Computed values

With PBE+D3(BJ), we obtain for Hf2SSe2Te in P3m1 (at p = 1 GPa) a ΔV/V_0 of -2.665 %.